DFT results

DFT-PBE run on α-tungsten monoboride (I41/amd) finished: cell length a = 3.144 Å, c-axis lattice parameter = 17.00 Å [experiment: a = 3.1, c = 17 Å (tetragonal)]